DFT results

LDA gives Br2 Cs1 F4 Rb1 in R-3m (remark: doubtful: it relaxed to a cell whose proportions differ from the given one's by over 8%) a θ_D from elastic constants of 225.5 K.
MACE-MPA-0 (machine-learned potential) predicts that Nb4CoPtAl6 in P-3m1 (-2.4% biaxial strain in the (0001) plane, other dimensions held) has a strain energy of 24.05 meV per atom and a ⟨σ_∥⟩ (tension positive) of -11.23 GPa.
PET-OMat-S (machine-learned potential) gives P1 Pd1 Pt2 Te1 in P21/m (remark: without LO-TO splitting) an ω_max(Γ) of 394 cm⁻¹.
PBEsol gives Se2 Sn1 Sr1 in P4/mmm an incompressibility of 51 GPa.
rev-vdW-DF2 predicts that trippkeite CuAs2O4 (remark: doubtful) has an electron effective mass of 2.22 mₑ.
r2SCAN gives Fe8 Mn1 Ni3 in Pmmm (at 7.5 GPa) a magnetic moment of 2.3 μB per atom.
r2SCAN gives Ag1 Sc1 Se2 in Ama2 a ΔH_f of -1.1 eV per atom.
vdW-DF-cx predicts that Ag1 Sc1 Se4 Ti1 in Imma (on the lattice of ScAgZrSe4) has a calculated band-gap energy of 0.0 eV.
HSE06 gives Co2 Mg3 Y1 in P6/mmm a stiffness matrix element C44 of 47.65 GPa and a largest on-site spin moment of 1.910 μ_B.
r2SCAN gives Sn1 Y2 in P4/nmm a D(E) averaged from about 0.2 eV below to about 0.2 eV above E_F of 0.595 states/eV per atom, a Voigt–Reuss–Hill shear modulus of 39.38 GPa, a Young's modulus (Voigt–Reuss–Hill average) of 96.93 GPa, a stiffness matrix element C11 of 91.93 GPa, a stiffness matrix element C12 of 41.73 GPa and a stiffness matrix element C13 of 34.12 GPa.
LDA gives Al1 Ga1 in Cmcm (remark: without LO-TO splitting) an ω_max(Γ) of 270 cm⁻¹.
r2SCAN predicts that Co6 Mg1 Ta1 in P4/mmm has a volume of 12 Å^3/atom.